First-principles data

Formula & Method & Minimum atom–atom distance between film and substrate [Å] \\
\hline
cuprite Cu$_2$O(110) covered by cubic NaBr(110) & r2SCAN+rVV10 & 2.25 \\